First-principles data

With r²SCAN, we obtain for Fe3NiSi [P213] a d_NN(Ni–Si) of 2.29 Å and a d_NN(Fe–Si) of 2.49 Å.
With r²SCAN+rVV10, we obtain for In5Bi2Te [Cm] a d_NN(In–Te) of 3.04 Å, a smallest indium–indium separation d_min of 3.06 Å and a d_NN(In–Bi) of 3.09 Å.
With r²SCAN, we obtain for Sc6SiSe2S3 [C2/m] a d_NN(Sc–S) of 2.60 Å, a d_NN(Sc–Si) of 2.62 Å and a d_NN(Sc–Se) of 2.74 Å.
With r²SCAN, we obtain for ScNi2Ag [P4/mmm] a d_NN(Ni–Ag) of 2.67 Å and a d_NN(Sc–Ni) of 2.67 Å.
Calculations on Ag3PdF8 [R-3m] with r²SCAN yield a d_NN(Pd–F) of 1.94 Å and a d_NN(Ag–F) of 2.17 Å.
Calculations on SrPbCdO2Cl2 [Cm] with r²SCAN yield a d_NN(Cd–O) of 2.07 Å, a d_NN(Pb–O) of 2.27 Å, a d_NN(Sr–O) of 2.43 Å and a d_NN(Cd–Cl) of 2.81 Å.
With r²SCAN+rVV10, we obtain for Ba3AuP [P21/m] a d_NN(Ba–P) of 3.09 Å and a d_NN(Ba–Au) of 3.25 Å.
Calculations on Tl2NiIrO6 [C2/m] with r²SCAN+U yield a d_NN(Ir–O) of 1.97 Å, a d_NN(Ni–O) of 2.04 Å and a d_NN(Tl–O) of 2.18 Å.
With r²SCAN+rVV10, we obtain for TlPbTmCl6 [P-31c] a d_NN(Tm–Cl) of 2.60 Å, a d_NN(Pb–Cl) of 2.88 Å and a d_NN(Tl–Cl) of 3.16 Å.
Calculations on Gd3Rh2Ag [P4/mmm] with r²SCAN yield a d_NN(Gd–Rh) of 2.96 Å and a d_NN(Gd–Ag) of 3.18 Å.
With r²SCAN, we obtain for perovskite strontium hafnium sulfide [Pnma] a d_NN(Hf–S) of 2.43 Å and a d_NN(Sr–S) of 3.06 Å.
Calculations on ScZnGa6 [Cmmm] with r²SCAN yield a d_NN(Zn–Ga) of 2.54 Å, a smallest gallium–gallium separation d_min of 2.60 Å and a d_NN(Sc–Ga) of 2.86 Å.
With r²SCAN+rVV10, we obtain for DyErSe2Br2 [Pmm2] a d_NN(Er–Br) of 2.78 Å, a d_NN(Dy–Br) of 2.80 Å, a d_NN(Dy–Se) of 2.81 Å and a d_NN(Er–Se) of 2.81 Å.
Calculations on CrMn5Co2 [I4/mmm] with r²SCAN yield a d_NN(Cr–Mn) of 2.56 Å, a d_NN(Mn–Co) of 2.56 Å and a smallest manganese–manganese separation d_min of 2.56 Å.
With r²SCAN, we obtain for U2RuPt3Si4 [P-4m2] a d_NN(Pt–Si) of 2.40 Å, a d_NN(Ru–Si) of 2.46 Å and a d_NN(U–Si) of 3.18 Å.
Calculations on IrAsBr2 [P3m1] with r²SCAN+rVV10 yield a d_NN(As–Br) of 2.32 Å, a d_NN(Ir–As) of 2.39 Å and a d_NN(Ir–Br) of 2.68 Å.